Li6Ni9(PO4)8 [P-1], neutral O vacancy, O-rich
functional: r2SCAN+U
ΔEf: 4.92 eV

Li9V5Si2O16 [P-1, No. 2], neutral v_O defect, oxygen-rich environment
functional: r2SCAN+U
ΔEf: 5.73 eV

thortveitite-type In2Ge2O7 [C2/m, No. 12], neutral V_O defect, oxygen-rich environment
functional: HSE06
ΔEf: 3.06 eV

Bi3SbSe6 [P21/m], neutral Se vacancy, Se-rich
functional: r2SCAN+rVV10
ΔEf: 1.61 eV

Ca10AlTi8TaSi10O50 [P-1, No. 2], neutral V_O defect, oxygen-rich environment
functional: r2SCAN+U
ΔEf: 5.84 eV

Hf4SiN2 [Cmcm], neutral N vacancy, N-rich
functional: r²SCAN
ΔEf: 3.73 eV

CaBi2Ta2O9 [Cmc21], neutral O vacancy, O-rich
functional: r²SCAN
ΔEf: 3.88 eV

Ca6SnO8 [Fm-3m, No. 225], neutral V_Ca defect, calcium-rich environment
functional: r²SCAN
ΔEf: 9.60 eV

CuHg2GaTe4 [I-42m, No. 121], neutral V_Cu defect, copper-rich environment
functional: r2SCAN+rVV10
ΔEf: 0.10 eV

La3AlSe6 [Cmc2_1, No. 36], neutral V_Se defect, selenium-rich environment
functional: r²SCAN
ΔEf: 3.79 eV

Sr2Ag2Al [Immm, No. 71], neutral V_Sr defect, strontium-rich environment
functional: r²SCAN
ΔEf: 1.98 eV

Ca5Ga2N4 [Cmce], neutral N vacancy, N-rich
functional: r²SCAN
ΔEf: 1.89 eV